[RPBE//r2SCAN+rVV10] bare α-Al2O3(0001), reaction AlCl3(TMEDA)* + 3 H* (on O) → Al vacancy holding 3 H + AlCl3(TMEDA)(g) (TMEDA = tetramethylethylenediamine) at a top Al atom (originally bonded to 3 O), 1.37 nm² cell (remark: not checked against measurements; a state may be metastable): energy to desorb the etch product = 0.71 eV
[HSE06-D3(BJ)//r2SCAN+rVV10] amorphous HfO2 with 6.7 F/nm², reaction Hf(C2H5)4* → Hf vacancy + Hf(C2H5)4(g) at a top Hf atom (originally bonded to 5 F and 1 O), 1.19 nm^2 surface supercell (remark: not checked against measurements; a state may be metastable; one patch of a glass that a learned potential made; the surface is metastable, as it has a lower form): energy to desorb the etch product = 3.04 eV